formula  case  method  mean Z* of N normal to the c axis [e]  mean BEC of N along c [e]
wurtzite GaN with Zn on 4.17% of the cation sites and Ti on 4.17% of the cation sites  stress-free, one quasi-random Ga44Zn2Ti2N48 cell  r2SCAN+rVV10  -2.65  -2.81